We ran mBEEF on Ni4LiCu [P2/m] (remark: doubtful: it includes the strain energy of another functional's geometry) and found that its mixing enthalpy with respect to P-3m1 Ni$_{2}$Cu and P-3m1 Ni$_{2}$Li is -53.47 meV per atom.